Calculated properties

## HgBe4TeSe3 [R3m]
hybrid DFT (HSE06) results
computed bandgap: 0.00 eV

## K2BiNi3O8 [No. 14]
r2SCAN+U results
ρ: 4.97 g/cm³
decomposition energy (negative if stable): 48 meV atom⁻¹

## Fe2VAl [No. 123]
hybrid DFT (HSE06) results
computed bandgap: 0.00 eV

## RbAg3Au2 [No. 63]
DFT (r2SCAN) results
average volume per atom: 24.0 Å^3/atom

## lithium thioindate [No. 227]
MPB, on r2SCAN with the gap of HSE06 results
lower wavelength bound of a waveguide's anomalous-dispersion regime: 661 nm

## La2MoO6 [No. 15], temperature: 300
Boltzmann equation in PET-MAD, on a structure that the potential relaxed and DFT didn't results
orientationally averaged κph at T = 300 K from the BTE with MLIP force constants: 1.32 W m-1 K-1
largest eigenvalue of the κl tensor at 300 K (MLIP + BTE): 1.53 W m-1 K-1
Boltzmann-transport lattice thermal conductivity κl along the poorest-conducting direction at 300 K from a machine-learned force field: 1.14 W m-1 K-1
lattice thermal conductivity anisotropy ratio κ_max/κ_min at 300 K (BTE, machine-learned potential): 1.35
isotropic average of κl at 300 K in the absence of isotopic disorder (MLFF-based Boltzmann transport calculation): 1.32 W m-1 K-1
average phonon linewidth as a percentage of frequency at 300 K from a BTE calculation with a machine learning potential (MLP): 4.71 %

## HfTi2N3(103) surface [No. 71]
DFT (r2SCAN) results
workfunction: 2.43 eV

## layered perovskite Sr2RuO4 [I4/mmm]
DFT (r2SCAN) results
ρ: 5.88 g/cm³
decomposition energy (negative if stable): -11 meV atom⁻¹
energy of cohesion: 5.39 eV per atom
electronic density of states at the Fermi level N(EF): 0.22 per eV per atom
measured: density = 5.911 g/cm³ (K2NiF4 type)